Computed values

With PET-OMat-S (machine-learned potential), we obtain for Sn2Ni4YLa(11-20) surface (P-6m2, no. 187) (t_film = 10.9 Å) an E_surf of 1.19 J/m2.
Calculations on AgSrTeF(1 0 0) surface (P4/nmm, no. 129) (t_film = 10.7 Å) with DFT-PBEsol yield an E_surf of 0.57 J/m2.
With MACE-MPA-0 (machine-learned potential), we obtain for Zn3Hf5(1 1 0) surface (P4/mmm, no. 123) (t_film = 9.0 Å) an E_surf of 1.66 J/m2.
With DFT-PBEsol, we obtain for Co7Ti2(0 0 1) surface (Fmmm, no. 69) (t_film = 17.4 Å) an E_surf of 2.66 J/m2.
With PET-OMat-S (machine-learned potential), we obtain for Sn2AlTi5(1 0 1) surface (I4/mcm, no. 140) (t_film = 11.5 Å) an E_surf of 1.49 J/m2.
Calculations on Al2NiIr2Ru3(1 1 0) surface (P4/mmm, no. 123) (t_film = 7.7 Å) with DFT-HSE06 (remark: doubtful: it includes the strain energy of another functional's geometry) yield an E_surf of 2.79 J/m2.
Calculations on pyrite-type GeN2(0 0 1) surface (Pa-3, no. 205) (t_film = 7.0 Å) with DFT-HSE06 yield an E_surf of 1.85 J/m2.
Calculations on Sn3RuLa(1 0 0) surface (I4mm, no. 107) (t_film = 9.5 Å) with DFT (LDA) (remark: doubtful: it includes the strain energy of another functional's geometry) yield an E_surf of 1.11 J/m2.
Calculations on NbTaTi2N4(1 0 0) surface (I4/mmm, no. 139) (t_film = 8.6 Å) with DFT-r2SCAN yield an E_surf of 1.35 J/m2.
Calculations on PdCo6(1 0 0) surface (I4/mmm, no. 139) (t_film = 5.1 Å) with r²SCAN+rVV10 (remark: doubtful: it includes the strain energy of another functional's geometry) yield an E_surf of 2.68 J/m2.
With DFT-PBEsol, we obtain for the (010) surface of In3Al2P5 (C2/m) (5.6 Å film) an E_surf of 0.76 J/m2.
With WC, we obtain for BiMgRb(1 0 0) surface (P4/nmm, no. 129) (t_film = 4.9 Å) (remark: doubtful: it includes the strain energy of another functional's geometry) an E_surf of 0.34 J/m2.
With DFT-HSE06, we obtain for L21 SnNi2Nb(1 1 0) surface (t_film = 6.5 Å) (remark: doubtful: it includes the strain energy of another functional's geometry) an E_surf of 1.79 J/m2.
Calculations on AlCuPt4Co2(0 1 0) surface (Cm, no. 8) (t_film = 5.4 Å) with DFT-r2SCAN yield an E_surf of 1.85 J/m2.
With DFT-PBEsol, we obtain for CuZr2(1 1 0) surface (I4/mmm, no. 139) (t_film = 6.8 Å) an E_surf of 1.92 J/m2.
Calculations on Ni4Sr2GeSi(10-10) surface (P-3m1, no. 164) (t_film = 7.0 Å) with PET-OMat-S (machine-learned potential) yield an E_surf of 1.34 J/m2.